## rhombohedral Sb₂Se₂Te (R-3m), free-standing 2D crystal, 3-layer
PET-OMat-S+D3(BJ) (machine-learned potential) results
cleavage energy: 0.4 J/m2